Calculated properties

SrBa$_{2}$O$_{3}$ (Cmcm, No. 63) (at 6 GPa) was studied in HSE06, where its theoretical band gap equals 3.96 eV.